First-principles data

With r²SCAN+rVV10, we obtain for the (001) surface plane of tetragonal iron germanide (Fe₂Ge) (I4/mmm) (thickness t = 11.6 Å) (remark: doubtful: it includes the strain energy of another functional's geometry) a surface energy of 2.89 J/m².
Calculations on KInIBr2 (P1) with LDA (remark: doubtful) yield a mean electron effective mass of 0.46 electron masses.
With PBEsol, we obtain for MgCoNi2N (P4/mmm) a calculated band gap of 0.00 eV.
With PBEsol+DMFT, we obtain for As substituting for S (4-fold site) in MgMnBi2S4Br2 (C2/m) (1 in 12) (remark: not the ground state) a largest lasting moment of a d shell in the paramagnet of 4.801 μB and a largest instantaneous moment of a d shell of 4.822 μB.
With HSE06, we obtain for P substituting for S (next to 1 Ag and 3 In) in AgInS2 (Pmn21) (1 in 16) (remark: doubtful: it includes the strain energy of another functional's geometry) a substitution energy of 1.06 eV.
With SevenNet-l3i5 (machine-learned potential), we obtain for EuTiO3Cl (C2/m) a formation energy of -2.77 eV per atom.
With PBEsol, we obtain for In_Pb (site 3 of 7) in orthorhombic Pb₇SSe₄Te₂ (Fmm2) (1 out of 14) (remark: doubtful) a net spin moment of the cell of 0.332 μB and a largest spin moment on one atom of 0.084 μB.
Calculations on H_O in rhombohedral lanthanum bismuth oxide (La₃BiO) (R-3m) (1 out of 9) with HSEsol yield a density of states within about 0.4 eV of the Fermi level of 0.806 states/eV per atom.
With r²SCAN+SOC, we obtain for a (001)-oriented monoclinic Ag-Zn compound AgZn₄ surface (C2/m) (thickness t = 16.5 Å) (remark: doubtful: it includes the strain energy of another functional's geometry) a surface energy of 0.92 J/m².
Calculations on MgAg2TiSe4 (I-4) with r2SCAN yield a lattice constant a of 6.014 Å and a lattice constant c of 11.53 Å.
With HSE06, we obtain for the (11-20) surface plane of rhombohedral scandium vanadium oxide (ScVO₃) (R-3) (thickness t = 7.7 Å) (remark: doubtful: it includes the strain energy of another functional's geometry) a surface energy of 1.66 J/m².
Calculations on I_S (site 2 of 2) in tetragonal barium lanthanum manganese sulfide (BaLaMn₂S₅) (P4/mmm) (1 out of 20) with r²SCAN+rVV10 (remark: not the ground state; doubtful) yield a density of states within about 0.4 eV of the Fermi level of 0.124 states/eV per atom.
Calculations on an ultrathin sheet of orthorhombic gold(II) fluoride (AuF₂) (Cmce) (2-layer slab) with SOGGA (remark: doubtful: the k-mesh, or the interpolation on it, may be too coarse) yield a density of states within about 0.2 eV of the Fermi level of 0.393 states/eV per atom.
Calculations on a (100)-oriented orthorhombic Nb-W-Mo compound Nb₃WMo₂ surface (Cmmm) (thickness t = 4.5 Å) with r²SCAN+SOC (remark: doubtful: the cells may differ in a second way, such as a distortion that only some of them made, so their differences needn't come from the stated change) yield a work function of 4.38 eV.
With PBEsol, we obtain for a (001)-oriented triclinic Sn-Hg-Bi compound Sn₂HgBi₂ surface (P-1) (thickness t = 17.2 Å) a density of states within about 0.2 eV of the Fermi level of 0.480 states/eV per atom.
Calculations on orthorhombic titanium cobalt nickel silicide (TiCo₂NiSi₂) (Pmn2₁) with OFR2 yield a calculated band gap of 0.00 eV.